{"compound": "CrSbO4", "space_group": "Cmmm, No. 65", "method": "r²SCAN+U", "Λ_50 (r2SCAN+U phonon BTE, 300 K) [nm]": 94.1, "4-phonon to total scattering rate ratio τ_4ph⁻¹/τ_tot⁻¹ for heat-carrying modes (phonon BTE, r2SCAN+U, 300 K) [%]": 4.0}
{"compound": "popovite (Cu5O10As2)", "method": "r²SCAN+U", "Λ_50 (r2SCAN+U phonon BTE, 300 K) [nm]": 22.4, "4-phonon to total scattering rate ratio τ_4ph⁻¹/τ_tot⁻¹ for heat-carrying modes (phonon BTE, r2SCAN+U, 300 K) [%]": 20.0, "r2SCAN+U lattice thermal conductivity at 300 K for a grain size of 50 nm, normalized to the bulk value [%]": 67.5}
{"compound": "TaMnO4", "space_group": "P-1, No. 2", "method": "r²SCAN+U", "Λ_50 (r2SCAN+U phonon BTE, 300 K) [nm]": 47.6, "4-phonon to total scattering rate ratio τ_4ph⁻¹/τ_tot⁻¹ for heat-carrying modes (phonon BTE, r2SCAN+U, 300 K) [%]": 4.2, "r2SCAN+U lattice thermal conductivity at 300 K for a grain size of 50 nm, normalized to the bulk value [%]": 54}
{"compound": "NiLiSbO4", "space_group": "Imma, No. 74", "method": "r²SCAN+U", "Λ_50 (r2SCAN+U phonon BTE, 300 K) [nm]": 67.8, "4-phonon to total scattering rate ratio τ_4ph⁻¹/τ_tot⁻¹ for heat-carrying modes (phonon BTE, r2SCAN+U, 300 K) [%]": 3.1}